DFT results

When an O vacancy with added H and F near the interface of monoclinic HfO2(001) on amorphous SiO2 (d = 0.7 Å from interface 1 into m-HfO2) is calculated with HISS (remark: one site in one model; not checked against measurements), the Eb relative to isolated H and F atoms (positive if bound), charge state q = +2 before and after binding is 8.52 eV, the Eb relative to isolated H and F atoms (positive if bound), charge state q = +1 before and after binding is 7.12 eV, the Eb relative to isolated H and F atoms (positive if bound), charge state q = 0 before and after binding is 9.50 eV, the binding energy (positive if bound) relative to a free H atom and a free F atom (Fermi level at the VBM of monoclinic HfO2) is 8.52 eV, the binding energy (positive if bound) relative to a free H atom and a free F atom (Fermi level at mid-gap of monoclinic HfO2) is 8.52 eV and the binding energy (positive if bound) relative to a free H atom and a free F atom (Fermi level at the CBM of monoclinic HfO2) is 9.50 eV.

When the etch step (*GeH)(*Si)2Si(OH) + HF(g) → (*GeH)(*Si)2SiF + H2O(g) (HF replacing OH) on Si0.5Ge0.5(100), with OH on each dimer's Si and H on its Ge, on alternate sides of the row (at the Si that starts bonded to O at 1.66, Si at 2.35, Si at 2.36 and Ge at 2.47 Å, whose 1.66 Å bond breaks, 1.22 nm² cell) is calculated with rev-vdW-DF2//r2SCAN+rVV10 (remark: not checked against measurements; one random arrangement of the alloy), the adsorption energy ΔE_ads of the unreacted species (more negative = more strongly bound) is -0.67 eV, the net energy change from isolated reactants to isolated products is -0.37 eV, the E(adsorbed products) − E(separated reactants) is -0.80 eV and the E_des of the gaseous product is 0.43 eV.

When (Mg, W) co-doped layered hexagonal GaN with 37.5% Mg and 12.5% W on the cation sites, layers held flat (zero pressure, one Ga24Mg18W6N48 SQS) is calculated with r2SCAN+rVV10 (remark: not checked against measurements; an electronic state is unsure), the energy relative to the wurtzite-type (B4) structure is 117.4 meV per formula unit.

When an O atom (bonded to 3 Zn; 3.67 Å from the defect) at interstitial H (charge +1; as a hydroxyl; nearest metals In at 2.5 Å, Zn at 2.5 Å, Zn at 2.6 Å, Zn at 2.8 Å and Zn at 2.8 Å) in a-In-Zn-O (cation ratio In:Zn = 1:5) is calculated with LAK on r2SCAN geometries (remark: such values missed their lab check; a learned potential made the glass; includes a lasting rearrangement of the glass), the ¹⁷O quadrupole coupling constant (C_Q) is 4.11 MHz.

When Cr solute atom at the [001] symmetric tilt Σ5 (210) grain boundary in face-centred cubic Rh (Rh substitutional site, 2.8 Å off the boundary plane, 1 solute/0.81 nm²) is calculated with r²SCAN (remark: this method missed its lab check), the energy change on moving the solute from a substitutional site in bulk Rh to the segregation site is -0.02 eV.

When an In atom (neighbours O at 2.08, 2.09, 2.10, 2.17, 2.38 and 2.39 Å; nearest metal Zn at 2.94 Å; 2.59 Å from the defect) at interstitial H (charge +1; as a hydroxyl; nearest metals Zn at 2.3 Å, In at 2.6 Å, Ga at 2.8 Å, Zn at 2.9 Å and Ga at 2.9 Å) in amorphous In-Ga-Zn oxide (In:Ga:Zn = 1:3:2) is calculated with LAK on r2SCAN geometries (remark: such values missed their lab check, which had only other elements; a learned potential made the glass; includes a lasting rearrangement of the glass), the ¹¹⁵In nuclear quadrupole coupling constant (C_Q) is -112 MHz and the quadrupolar asymmetry is 0.55.

When the aqueous ligand substitution [NbO(C2H3O2)(OH)2(H2O)2] + C2H4O2 → [NbO(C2H3O2)(C2H4O2)(OH)2(H2O)] + H2O (ligand, in any protonation state: acetate) is calculated with PBE0-D3(BJ)/SMD//B3LYP-D4 with 12 explicit outer waters (remark: not checked against measurements, and ωB97M-V/SMD's mean absolute error on binding constants is 2.5 log units), the log10 equilibrium constant (25 °C) is -2.0.

We ran PBEsol on r2SCAN geometries on niobium trialuminide (NbAl3) in I4/mmm, #139 and found that its ΔEf is -0.42 eV per atom.

When substitutional Sc at the Ti site 1.0 Å below the Si-terminated C54-TiSi2(111) surface (a < b < c setting) is calculated with rev-vdW-DF2 (remark: this method missed its lab check on pure metals; the clean surface is partly reconstructed), the substitution energy of Sc for Ti relative to bulk Sc and bulk Ti is 0.05 eV and the impurity segregation energy, E(this site) − E(same site type 4.7 Å deep) is -0.57 eV.

When the gas-phase oxidative addition TaHCp2 + GeH4 → TaH2(GeH3)Cp2 is calculated with ωB97M-V//ωB97X-D3(BJ) (remark: this method missed its lab check on activation energies; DFT didn't confirm the whole path; strong spin-orbit coupling is left out), the enthalpy of the transition state at 298 K relative to the separated reactants for step 1 of 2 on the triplet pathway is 93.0 kJ/mol.

When the reaction Ge-H* + WF6 → Ge-F* + WHF5 (ligand's swap with surface hydrogen) on Ge(100)-(2×1) with H-Ge-Ge-H surface dimers (in-plane supercell area 1.28 nm²) is calculated with transition-state theory on rev-vdW-DF2//r2SCAN+rVV10 (remark: not checked against measurements; a higher saddle may lie on the way; the products lie above the transition state), the decadic logarithm of the rate per available site in 1/s, from the gas phase over the barrier, at 1 Torr and 100 °C is -8.9, the decadic logarithm of the rate per available site in 1/s, from the gas phase over the barrier, at 1 Torr and 200 °C is -6.8, the decadic logarithm of the rate per available site in 1/s, from the gas phase over the barrier, at 1 Torr and 300 °C is -5.3, the decadic logarithm of the rate per available site in 1/s, from the gas phase over the barrier, at 1 Torr and 400 °C is -4.3, the log10 of the rate constant in s⁻¹ from the adsorbed state at 100 °C is -1.8 and the log10 of the rate constant in s⁻¹ from the adsorbed state at 200 °C is 1.1.

We ran r²SCAN on Cu diffusion via vacancies in niobium disilicide (NbSi2) in P6_222, #180 (Nb-site substitutional–vacancy pair, vacancy also on the Nb site) (remark: not checked against measurements) and found that its vacancy–solute binding energy, positive for attraction is 0.14 eV.

When Zn_Hf defect near the interface between amorphous HfO2 and the amorphous In3GaZn2O8 beneath it (a-HfO2 side, 0.9 Å from interface 2, site with 8 O nearest neighbors) is calculated with HSE06 (remark: one site in one model; the glass itself may hold the carrier; includes a wider rearrangement of the stack; involves a charge at which the stack's own anions bond to each other; not converged with the cell's size; this method missed its lab check), the +2/0 trap level above the valence band edge of amorphous In3GaZn2O8 is 0.94 eV, the thermodynamic transition level (+2/0), energy below the conduction band minimum of amorphous In3GaZn2O8 is 1.33 eV, the +2/0 trap level above the valence band edge of amorphous HfO2 is 0.89 eV and the thermodynamic transition level (+2/0), energy below the conduction band minimum of amorphous HfO2 is 4.66 eV.

We ran B2GP-PLYP-D3(BJ)//ωB97X-D3(BJ) on the gas-phase dissociative ionization e⁻ + RhCp(NCMe) → Rh(NCMe) + Cp⁺ + 2 e⁻ (NCMe: acetonitrile) (remark: not checked against measurements) and found that its 0 K thermochemical limit for the reaction is 12.09 eV.

When OH⁻/N(CH3)4⁺ etching of the Si-H bond of Si(OH)3-H in water (3 extra explicit H2O, [preassociated etchant] = 1 M, associative mechanism) is calculated with ωB97M-V/SMD//B3LYP-D4 (remark: this method missed its lab check; the change with temperature is unreliable; B3LYP-D4 and ωB97M-V disagree, so the saddle may be misplaced), the Gibbs energy of activation at 80 °C taken as the largest increase from the reactants or any preceding minimum is 51.5 kJ/mol and the log10 of the Eyring rate constant per bond (s⁻¹) at 80 °C and 1 M preassociated etchant is 5.2.

When the reaction O-H* + BF3 → O-BF2* + HF (first ligand exchange) on α-cristobalite SiO2(101) with 4.9 single silanols per nm² (1.63 nm² cell) is calculated with rev-vdW-DF2//r2SCAN+rVV10 (remark: not checked against measurements), the binding energy of the reactant to the surface (negative if bound) is -0.58 eV, the net energy change from isolated reactants to isolated products is 0.01 eV, the ΔE_rxn from separated reactants to products still adsorbed on the surface is -0.52 eV and the energy of desorption of the volatile reaction product is 0.53 eV.

When the Hf_Al–Va_N center in wurtzite aluminum nitride (μ_tot(q = -1) = 1 μB, μ_tot(q = -2) = 0 μB) is calculated with r²SCAN (remark: this method missed its lab check), the charge-state transition level (-1/-2) referenced to the VBM is 4.34 eV and the charge-state transition level (-1/-2) under the CBM is 0.57 eV.

We ran r²SCAN on an isolated [110] nanowire with a diameter of 0.48 nm, made of ditantalum silicide (Ta2Si) in I4/mcm, #140 (wire stoichiometry Ta6Si4, 10 atoms in the 1D unit cell) and found that its proportion of bulk bonds up to 3.16 Å long missing from the unrelaxed as-cut structure is 49 % and its fraction of undercoordinated atoms in the ideal bulk-cut structure is 100 %.

When Al(CH3CH(CH2)CH3)3 adsorbed on Al/Ni-terminated NiAl(110) precovered with 1.8 acac per nm² (1.64 nm² cell, acac: acetylacetonate) is calculated with rev-vdW-DF2, the minimum adsorbate–surface Al–Ni distance is 2.45 angstrom, the nearest-neighbour distance from adsorbate Al to surface Al is 2.88 angstrom, the minimum adsorbate–surface C–Al distance is 2.13 angstrom, the longest Al–C bond in the adsorbed species is 2.49 angstrom and the longest C-C bond length in the adsorbate is 1.55 angstrom.

When interstitial I in RhAl in Pm-3m (most stable site, I next to 2 Al and 4 Rh, host Al displaced off the lattice sites) is calculated with r²SCAN, the I LVM energy (lowest of 3 modes, fixed host) is 24 meV, the energy quantum of the second-highest of the three localised iodine vibrations with the host held fixed is 24 meV and the vibrational quantum hν of I in a rigid host (stiffest of three modes) is 32 meV.

When the band of the umbrella of CH3 bonded to C (2 modes per cell) at the reacting site after the step AlMe2(OiPr) → AlMe(OiPr)* + Me* on clean (0001) surface of ruthenium (1.0 nm² per periodic cell) is calculated with rev-vdW-DF2 (remark: not checked against measurements; the product may have lower forms), the IR intensity per cell with the field normal to the surface is 7.4 km/mol.

We ran RPBE//rev-vdW-DF2 on the reaction Si3H8* → SiH3SiH2SiH2* + H* on Ni-terminated δ-Ni2Si(100) (axes b < a < c) precovered with 5.7 CO per nm² (1.05 nm² cell) (remark: the layer rearranges into a higher form than its reference, and a lower one may exist; it may split as it lands) and found that its activation energy from the adsorbed reactant is 0.15 eV.

We ran r2SCAN+rVV10 on Ti/C co-doped Al0.67Sc0.33N (8.33% Ti on metal sites, 8.33% C on anion sites) constrained to the flat-layered hexagonal geometry (zero pressure, one Al28Sc16Ti4C4N44 SQS) (remark: the same calculation in HSE06 missed its lab check) and found that its calculated band gap (counting any defect levels) is 1.01 eV.

When the bond scission of adsorbed Al(CH3)3F that gives Al(CH3)3* and F* on platinum (111) is calculated with RPBE//rev-vdW-DF2 (remark: a bond is so stretched that an adsorbate may be little more than its pieces), the activation energy from the adsorbed reactant is 1.55 eV.

We ran r2SCAN+rVV10 on the band of the bend of OH bonded to two Hf (mixed with the symmetric Hf-O stretch of OH bonded to two Hf; the 6th highest in wavenumber of 6 such; 2 modes per cell) on a-HfO2 surface at a coverage of 6.7 OH/nm² (1.2 nm² per periodic cell) (remark: not checked against measurements; one small patch, and a learned potential made the glass; less sure, as it couples to atoms that were held) and found that its IR intensity per cell with the field normal to the surface is 21 km/mol.

We ran PBE0-D3(BJ)/SMD//B3LYP-D4 on Ge–F bond cleavage in Ge(OH)3-F by H3PO4 in aqueous solution (3 additional explicit water molecules, 1 M etchant, associative mechanism) (remark: this method missed its lab check) and found that its free energy ΔG of the reaction intermediate referenced to infinitely separated reactants (adduct, 25 °C) is -9.1 kJ/mol.

When P–O bond cleavage in PO(OH)2-OSi(OH)3 (a cluster model of phosphosilicate glass) by HF in aqueous solution (3 additional explicit water molecules, 1 M etchant, associative mechanism) is calculated with ωB97M-V/SMD//B3LYP-D4 (remark: this method missed its lab check), the electronic part (gas phase) of the Gibbs activation barrier at 25 °C is 87.6 kJ/mol, the continuum solvation component of the Gibbs free energy barrier at 25 °C is 19.6 kJ/mol, the contribution of the zero-point energy change to the free energy of activation at 25 °C is 6.3 kJ/mol, the thermal enthalpy term in the activation free energy at 25 °C is -4.4 kJ/mol and the entropy term (-TΔS) of the free energy barrier at 25 °C is 10.3 kJ/mol.

We ran optB88-vdW on rev-vdW-DF2 geometries on an ordered monolayer of the carboxylic acid C12H24O2 (R-COOH → RCOO* + ½ H2, R = undecyl) on (111) face of bare gold (areal density 3.92 nm⁻², 2-molecule supercell) (remark: not checked against measurements; noisy by about 0.05 eV; without the herringbone reconstruction) and found that its bare-substrate work function is 5.50 eV.

We ran PBEsol on rescaled r2SCAN geometries on a free-standing 1.12 nm thick (110) film of Mo3Si in Pm-3n (13 atomic layers, both faces Si-terminated, 300 K, current along [001]) (remark: not checked against measurements) and found that its Sharvin conductance per unit width with EF shifted by -0.2 eV is 7.07 G₀/nm, its Sharvin conductance per unit width with EF shifted by -0.1 eV is 7.04 G₀/nm, its Sharvin conductance per unit width with EF shifted by +0.1 eV is 9.62 G₀/nm and its Sharvin conductance per unit width with EF shifted by +0.2 eV is 9.69 G₀/nm.

We ran PBEsol on r2SCAN+rVV10 geometries on a freestanding (100)-oriented cubic fluorite CeO2 (Fm-3m) film 6 cation layers thick (with 1 NH in place of 1 O per face in a 29 Å² surface unit cell) (remark: not checked against measurements; sensitive to the arrangement of H) and found that its abs. face-to-face vacuum-level offset is 0.00 eV.

We ran PBEsol on r2SCAN geometries on an extra Y atom in organosilicate glass (SiCOH) with CH2 as a quarter of its bridges (EF − E_VBM = Eg/2) (remark: not checked against measurements; the glass is a bond-switching model) and found that its energetically favoured charge state is 1 e.

When an ordered monolayer of the thiol C6H5F9S (R-SH → RS* + H*, R = 1H,1H,2H,2H-perfluorohexyl, H* on a surface anion) on clean rutile SnO2(110) (areal density 1.86 nm⁻², 2-molecule supercell) is calculated with optB88-vdW on rev-vdW-DF2 geometries (remark: not checked against measurements; sensitive to the slab's thickness), the monolayer formation energy per molecule from the uncoated substrate and the vapor (negative values favorable) is -2.63 eV.